Calculated properties

SnPt2S2Se4 (space group #156), neutral S-on-Pt antisite defect (next to 6 Se), 36-atom cell
functional: rVV10
density of states within about 0.4 eV of the Fermi level: 0.209 states/eV per atom

Mg3Zn8Sn (space group #156)
functional: vdW-DF3-opt1
density of states within about 0.4 eV of the Fermi level: 0.298 states/eV per atom

HfRhNiZn (space group #119), Mo dopant on a Hf site, 1 in 8
functional: HSE06 hybrid DFT
density of states within about 0.4 eV of the Fermi level: 0.314 states/eV per atom

PdAu3Ag5Sn3 (space group #156), neutral missing Ag atom (site 3 of 5), 48-atom cell
functional: r2SCAN meta-GGA
density of states within about 0.4 eV of the Fermi level: 0.333 states/eV per atom

Ta3NbC2N2 (space group #187), neutral missing C atom, 32-atom cell
functional: r²SCAN+SOC
density of states within about 0.4 eV of the Fermi level: 0.433 states/eV per atom

SrAgCuSi2 (space group #119), Pb dopant on a Si site, 1 in 10
functional: r²SCAN+rVV10+SOC
density of states within about 0.4 eV of the Fermi level: 0.317 states/eV per atom

RuNiCuAl3 (space group #156)
functional: rSCAN
density of states within about 0.4 eV of the Fermi level: 0.433 states/eV per atom

Pd3Au4Cu (space group #12)
functional: HSE06 hybrid DFT
remark: doubtful: the average over energy may be far from the value at the Fermi level itself, and can even change the other way
density of states within about 0.4 eV of the Fermi level: 0.256 states/eV per atom

TiTaW4 (space group Cmmm), Sc substituting for Ti, 1 in 6
functional: r2SCAN meta-GGA
density of states within about 0.4 eV of the Fermi level: 0.712 states/eV per atom

RhPt3Sb8 (space group R-3), neutral Sb vacancy (next to 3 Pt and 1 Sb), 24-atom cell
functional: WC
density of states within about 0.4 eV of the Fermi level: 0.449 states/eV per atom

Nb3Te4 (space group #176), Sc dopant on a Nb site, 5.56% Sc
functional: DFT (PBEsol)
density of states within about 0.4 eV of the Fermi level: 0.445 states/eV per atom

Re4Al11 (space group P-1)
functional: r2SCAN meta-GGA
density of states within about 0.4 eV of the Fermi level: 0.204 states/eV per atom

IrSn (space group #164), Na dopant on a Sn site, 1 in 18
functional: BEEF-vdW
density of states within about 0.4 eV of the Fermi level: 0.435 states/eV per atom

La6NiSn2 (space group #157)
functional: TASK
remark: doubtful: the cell's symmetry or starting geometry may have kept it from a lower structure
density of states within about 0.4 eV of the Fermi level: 0.938 states/eV per atom

Co4Pt5Cu (space group P4/mmm), Fe substituting for Co (site 2 of 2), 12.5% Fe
functional: r²SCAN-L
density of states within about 0.4 eV of the Fermi level: 0.852 states/eV per atom
spin polarisation near the Fermi level: -52.54 %
net spin moment of the cell: 19.77 μB
largest spin moment on one atom: 3.134 μB

ScMnFe4 (space group #216)
functional: r²SCAN+rVV10
density of states within about 0.4 eV of the Fermi level: 1.116 states/eV per atom
spin polarisation near the Fermi level: -60.11 %
largest spin moment on one atom: 3.844 μB

Pt3Ni5Ge3Si5 (space group #8), Co dopant on a Ni site (next to 3 Ge, 3 Ni, 1 Pt and 3 Si), 1 in 10
functional: HSE12
density of states within about 0.4 eV of the Fermi level: 0.206 states/eV per atom

LaPtSn2 (space group #11), Al dopant on a Sn site (site 1 of 3), 1 in 16
functional: N12
density of states within about 0.4 eV of the Fermi level: 0.453 states/eV per atom

WMo5N6 (space group #155), Sb dopant on a Mo site (site 1 of 3), 1 in 20
functional: r²SCAN+SOC
density of states within about 0.4 eV of the Fermi level: 0.506 states/eV per atom

Sr3Cu4As4 (space group #164), La dopant on a Sr site (site 2 of 2), 1 in 9
functional: HISS
density of states within about 0.4 eV of the Fermi level: 0.285 states/eV per atom

La2ScZrAs4 (space group #10), neutral missing Zr atom, 32-atom cell
functional: HSEsol
density of states within about 0.4 eV of the Fermi level: 0.165 states/eV per atom

Al4BN4P (space group Cm)
functional: DFT (PBEsol)
density of states within about 0.4 eV of the Fermi level: 0.087 states/eV per atom

Ir8Al7Co (space group #139), close pair
functional: HISS
density of states within about 0.4 eV of the Fermi level: 0.077 states/eV per atom
spin polarisation near the Fermi level: 4.62 %
net spin moment of the cell: 5.569 μB
largest spin moment on one atom: 2.469 μB

Hf2Ir6B (space group #225)
functional: mBEEF
density of states within about 0.4 eV of the Fermi level: 0.334 states/eV per atom

Mg2ZrPt9 (space group #123), Pd dopant on a Pt site (site 1 of 4), 1 in 18
functional: optB88-vdW
density of states within about 0.4 eV of the Fermi level: 0.706 states/eV per atom

ScZrRuGa (space group #99), Ti dopant on a Sc site, 1 in 8
functional: BEEF-vdW
density of states within about 0.4 eV of the Fermi level: 0.498 states/eV per atom

Sc2Zr2Ag (space group #139), neutral missing Zr atom, 25-atom cell
functional: DFT (PBEsol)
density of states within about 0.4 eV of the Fermi level: 1.200 states/eV per atom

WCo (space group #194), Al dopant on a Co site, 1 in 18
functional: rev-vdW-DF2
density of states within about 0.4 eV of the Fermi level: 0.941 states/eV per atom

HfZr2Ga2 (space group #127), Al dopant on a Ga site, 1 in 12
functional: r2SCAN meta-GGA
density of states within about 0.4 eV of the Fermi level: 0.969 states/eV per atom

V2MoMn (space group #123), Re dopant on a Mn site, 1 in 8
functional: SOGGA
density of states within about 0.4 eV of the Fermi level: 0.626 states/eV per atom

Y2ScGa2 (space group #127), In dopant on a Ga site, 1 in 12
functional: BEEF-vdW
density of states within about 0.4 eV of the Fermi level: 1.069 states/eV per atom

AgPd11Cu4B2 (space group #6), far pair
functional: r²SCAN+rVV10
remark: doubtful: the cells may differ in a second way, such as a distortion that only some of them made, so their differences needn't come from the stated change
density of states within about 0.4 eV of the Fermi level: 0.398 states/eV per atom
interaction energy of the pair (negative for attraction): -0.051 eV